CoNb3S6 (space group P6_322), (0001) facet, top layer half a layer of Co, then 3 S
functional: r2SCAN meta-GGA
surface energy σ: 0.58 J/m^2

ZrCuSi (space group Pnma), (001) facet, top layer Cu, then Si
functional: r2SCAN meta-GGA
surface energy σ: 2.07 J/m^2

Lu2MoO6 (space group I-42m), (103) facet, top layer O, then O and Lu
functional: r2SCAN meta-GGA
surface energy σ: 0.82 J/m^2

Co2TiGa (space group Fm-3m), (100) facet, top layer half a layer of Co, then TiGa
functional: r2SCAN meta-GGA
surface energy σ: 2.83 J/m^2

CoNi3Si8 (space group Pm-3m), (111) surface, ending in 4 Si over CoNi3
functional: r2SCAN meta-GGA
surface energy σ: 1.30 J/m^2

cubic perovskite BaBiO3, (210) facet, top layer half a layer of BiO2, then BaO
functional: r2SCAN meta-GGA
surface energy σ: 0.58 J/m^2

Y3Zn4Ga4 (space group Immm), (121) facet, top layer Zn, then Ga
functional: r2SCAN meta-GGA
surface energy σ: 1.23 J/m^2

Ba2RhN2 (space group I4/mmm), (110) facet, top layer Ba2RhN2, then Ba2RhN2
functional: r2SCAN meta-GGA
surface energy σ: 0.39 J/m^2